Simulation summary

mBEEF run on rock salt niobium(IV) carbide [Fm3̄m], yttrium-on-niobium substitution, 1 in 27 finished: near-Fermi-level density of states (DOS, window half-width ≈ 0.4 eV) = 0.346 states/eV per atom
r²SCAN+SOC run on Rb₂GeBr₂I₂ [I4/mmm] finished: m_e* = 0.19 m0
MACE-MPA-0+D3(BJ) (machine-learned potential) run on Cd₇HgS₇Se [Cm], neutral cadmium interstitial, 32-atom cell, from the pure elements finished: formation enthalpy = 1.01 eV
BEEF-vdW run on Ru₃Co₃Rh₂ [Pmm2] (remark: doubtful: it includes the strain energy of another functional's geometry) finished: mixing energy relative to Ru₃Rh₅ and Ru₃Co₅ in the Pmm2 structure = 7.895 meV/atom